{"compound": "monoclinic Zn₂MgO₃", "space_group": "Cm", "system": "neutral point defect Oᵢ, 36-atom supercell, referenced to the pure elements", "method": "MACE-MPA-0 (machine-learned potential)", "defect formation enthalpy ΔHf [eV]": 1.23}
{"compound": "rhombohedral SnSi₃", "space_group": "R3m", "system": "neutral point defect V_Si (next to 3 Si and 1 Sn), silicon-rich, 28 atoms/cell", "method": "PBEsol", "defect formation enthalpy ΔHf [eV]": 1.60}
{"compound": "tetragonal PbZnPdRu", "space_group": "P4mm", "system": "neutral point defect Pb_Ru, 32-atom supercell, referenced to the pure elements", "method": "PBEsol", "defect formation enthalpy ΔHf [eV]": 1.31}
{"compound": "trigonal Sn₂TiSe₆", "space_group": "P-3m1", "system": "neutral point defect Sn_Ti, 36-atom supercell, referenced to the pure elements", "method": "PET-OMat-S+D3(BJ) (machine-learned potential)", "defect formation enthalpy ΔHf [eV]": 2.10}